DFT results

LDA gives a Nb<sub>W</sub> center (next to 8 W) in Ta<sub>4</sub>W<sub>5</sub> (I4/mmm, No. 139) (1 of 15 replaced) an average DOS within approximately ±0.4 eV of the Fermi level of 0.718 states/eV per atom.